GGA-PBE predicts that Cu4NiSi2S7 (C2) has a calculated band gap of 0.00 eV.
HSE06 hybrid DFT predicts that orthorhombic LiCl·H2O (#25) has a calculated band gap of 6.19 eV.
GGA-PBE predicts that CuSe3S6 (C2) has a ρ_calc of 2.15 g/cm³, a formation energy with respect to competing phases of 72 meV per atom and an atomization energy per atom of 2.94 eV per atom.
TASK predicts that tetragonal lithium barium tin sulfide (Li2BaSnS4) (#121) has a calculated E_g,dir^TASK − E_g,fund^TASK of 0.00 eV.
r²SCAN+rVV10 gives Tl2Bi2MnSe5 (R-3m) an E_form of -0.51 eV per atom.
r²SCAN+rVV10 predicts that cubic sodium protactinium selenide (Na3PaSe4) (#217) has a calculated band gap of 1.59 eV.
r2SCAN meta-GGA gives monoclinic KSi2As3 (#12) a modulus of elasticity in shear of 20 GPa and an elastic modulus of 48 GPa.
r2SCAN meta-GGA gives orthorhombic cesium strontium tantalum oxide (CsSrTaO4) (#19) a net magnetization of 0.00 μB/atom.
GGA-PBE gives tetragonal LiMgPS4 (#82) an E_form of -0.85 eV per atom.
r2SCAN meta-GGA predicts that GdW2N4 (Pc) has a largest atomic magnetic moment of 6.83 μ_B, a magnetization of 0.00 T, an abs(P(E_F)) of 0.0 % and an energetic preference for ferromagnetism over the lowest-lying alternative ordering of -1 meV per magnetic atom.
r²SCAN+rVV10 predicts that kesterite Cu2ZnSiSe4 has a net magnetization of 0.00 μB/atom.
r2SCAN meta-GGA gives rhombohedral zinc nickel iron oxide (ZnNi3Fe2O8) (#166) a ρ_calc of 5.72 g/cm³, a formation energy with respect to competing phases of 44 meV per atom, an atomization energy per atom of 4.78 eV per atom and a density of states at the Fermi energy of 0.27 per eV per atom.